Simulation summary

crystal & symmetry & case & method & nearest-neighbour Pt–Se distance, charge state +1 [angstrom] & off-center distance of the Pt dopant, charge state +1 [angstrom] & nearest-neighbour Pt–Se distance, charge state 0 [angstrom] & off-center distance of the Pt dopant, charge state 0 [angstrom] & nearest-neighbour Pt–Se distance, charge state -1 [angstrom] & off-center distance of the Pt dopant, charge state -1 [angstrom] \\
\hline
2H-WSe2 & P63/mmc & Pt on W's site & HSE06 & 2.42 & 0.60 & 2.43 & 0.67 & 2.41 & 0.68 \\